First-principles data

When the (100) surface plane of titanium osmium germanide (Ti₄Os₅Ge) (P4/m) is calculated with r²SCAN, the γ_surf is 2.71 J/m^2.

When Bi₃B₄Br₅ (112̄0) (R3) is calculated with r2SCAN+rVV10 (remark: perhaps lowered by a distortion), the γ_surf is 0.21 J/m^2.

We ran r2SCAN+rVV10 on Ag₃AsSe₄ (110) (Pmn2₁) and found that its γ_surf is 0.35 J/m^2.

When Be₂Si₂C₃ (001) (P4₂/nmc) is calculated with r²SCAN, the γ_surf is 1.74 J/m^2.

When the (2̄12) surface plane of zinc gold hafnium oxide (Zn₁₂AuHf₁₁O₃₆) (P1) is calculated with r²SCAN, the γ_surf is 1.31 J/m^2.

When Sn₇InMoMg₇Sb₁₆ (100) (P1) is calculated with r2SCAN+rVV10, the γ_surf is 0.58 J/m^2.

We ran r²SCAN on the (101̄2) surface plane of calcium iridium phosphide (CaIr₂P₂) (P3₂21) and found that its γ_surf is 1.41 J/m^2.

When the (001) surface of TiV5W3Ag (P4/nmm) is calculated with r²SCAN, the γ_surf is 1.15 J/m^2.

When TiZr₂Sr₄O₈Se₂ (100) (Pc) is calculated with r²SCAN, the γ_surf is 0.21 J/m^2.

When Sc₂GeSe (101̄0) (P6₃/mmc) is calculated with r²SCAN, the γ_surf is 0.97 J/m^2.

We ran r²SCAN on the (011̄5) surface plane of lithium tantalum tungsten oxide (LiTaWO₆) (R3) and found that its γ_surf is 0.99 J/m^2.

When the (101̄) surface plane of thallium gallium titanium oxide (Tl₉GaTi₃O₁₂) (P1) is calculated with r²SCAN, the γ_surf is 0.15 J/m^2.